The reaction Zr(SCH3)4* → Zr vacancy + Zr(SCH3)4(g) at a top Zr atom (originally bonded to 6 F; already out on the surface, 6.4 Å from its lattice site) on fluorinated m-ZrO<sub>2</sub>(-111) with 18.0 F/nm² (restructured surface, 1.33 nm² supercell) was studied in HSE06-D3(BJ)//r2SCAN+rVV10 (remark: not checked against measurements; a state may be metastable; includes a rearrangement of the surface; the surface has many rebuilt forms, and lower ones may exist; the surface is metastable, as it has a lower form), where its energy change on desorption of the etch product equals 4.04 eV. The reaction Al(C2H5)2* + F* → Al vacancy + AlF(C2H5)2(g) at a top Al atom (originally bonded to 5 F) on α-AlF<sub>3</sub>, (11-20) surface (1.39 nm² surface cell) was studied in ωB97M-V//r2SCAN+rVV10 (remark: not checked against measurements; a state may be metastable), where its energy change on desorption of the etch product equals 2.80 eV.